Simulation summary

Task: estimate the r2SCAN with spin–orbit coupling result for Cs2PdI2Br4 (I4/mmm, tetragonal).
Answer: spin splitting of the valence band 0.00 meV, k-linear spin-splitting coefficient of the valence band 0.00 eV Å, spin splitting ΔCB 0.00 meV and linear spin-splitting coefficient of the conduction band 0.00 eV Å

Q: What does DFT (r2SCAN) give for Mg2Ag7In2 (Imm2, orthorhombic)?
A: The width of the energy range where the principal components of Re ε differ in sign is 0.00 eV and the mean imaginary dielectric constant ε₂ due to interband transitions at wavelengths of 800 to 2500 nm is 48.

Task: estimate the r2SCAN+U result for MgNi2AsO6 (P1, triclinic).
Answer: As–O nearest-neighbor distance 1.78 Å, Ni–O nearest-neighbor distance 1.89 Å and Mg–O nearest-neighbor distance 1.98 Å

Task: estimate the DFT (r2SCAN) result for NaH2PO4·H2O (Pna2_1, orthorhombic).
Answer: B0 35 GPa

Q: What does DFT (r2SCAN) give for V4GaC2 (Cmcm, orthorhombic)?
A: The 2p orbital population per C atom (occupied states) is 3.3 and the C 2p-band center vs. EF (occupied states) is -4.43 eV.

Task: estimate the hybrid DFT (HSE06) result for KMnPuS3 (Cmcm).
Answer: calculated smallest direct gap 2.62 eV

Task: estimate the DFT (r2SCAN) result for Na2GaBS4 (I-4).
Answer: ΔE_hull 43 meV atom⁻¹, cohesive energy of the solid 3.86 eV atom⁻¹ and volumetric mass density 2.69 g/cm^3

Task: estimate the r2SCAN with spin–orbit coupling result for KNa4SnSb3 (P2_1/c, monoclinic).
Answer: r²SCAN bandgap including SOC 0.51 eV

Task: estimate the DFT (r2SCAN) result for Ho2Au2In (P4/mbm, tetragonal).
Answer: 5d orbital population per Ho atom (occupied states) 2.2, Ho 5d-band center vs. EF (occupied states) -2.74 eV, 5d orbital population per Au atom (occupied states) 9.5, Au 5d-band center vs. EF (occupied states) -5.27 eV, 5s orbital population per In atom (occupied states) 1.2 and In 5s-band center vs. EF (occupied states) -5.61 eV

Task: estimate the DFT (r2SCAN) result for Sr2MnNi3As4 (P-4m2, tetragonal).
Answer: partial DOS of Sr 4d states at EF per eV and Sr atom 0.15, partial DOS of Mn 3d states at EF per eV and Mn atom 0.25, partial DOS of Ni 3d states at EF per eV and Ni atom 0.53, partial DOS of As 4s states at EF per eV and As atom 0.026 and partial DOS of As 4p states at EF per eV and As atom 0.25

Task: estimate the r2SCAN+rVV10 result for Cs2CaInSb2 (Ibam, orthorhombic).
Answer: Vzz at the Cs nucleus 2.73 ×10²¹ V/m², electric field gradient asymmetry η at the cesium nucleus 0.94, absolute value of the nuclear quadrupole coupling constant of cesium 0.226 MHz, highest pure quadrupole resonance frequency of cesium 0.044 MHz, Vzz at the Ca nucleus -1.34 ×10²¹ V/m² and electric field gradient asymmetry η at the calcium nucleus 0.95

Task: estimate the DFT (r2SCAN) result for Na3CaB5O10 (P-1, triclinic).
Answer: average QTAIM atomic volume of Na 9.1 Å³, average QTAIM atomic volume of Ca 11.9 Å³, average QTAIM atomic volume of B 1.6 Å³ and average QTAIM atomic volume of O 17.3 Å³